r²SCAN+U run on NaTl₂CrF₆ [Fm-3m, cubic], at 300 K finished: median free path of the heat carriers = 11 nm, thermal-conductivity-weighted median phonon group velocity = 1.5 km s⁻¹, median τ of heat-carrying phonons = 7.6 ps
r²SCAN run on LuCuO₂ [P6₃/mmc, hexagonal], at 300 K finished: median free path of the heat carriers = 180 nm, thermal-conductivity-weighted median phonon group velocity = 2.8 km s⁻¹, median τ of heat-carrying phonons = 53 ps